| Compound | Symmetry | Theory | Average nearest-neighbor distance for cadmium atoms [Å] |
|---|---|---|---|
| monoclinic Cd<sub>2</sub>K<sub>2</sub>STe<sub>2</sub> | C2/m | r2SCAN meta-GGA | 2.493 |